{"compound": "silicon diselenide", "space_group": "P2₁/c, No. 14", "system": "Te_Se (site 3 of 4), 1 in 32", "method": "LDA", "remark": "doubtful: it includes the strain energy of another functional's geometry", "energy of substitution [eV]": 0.7}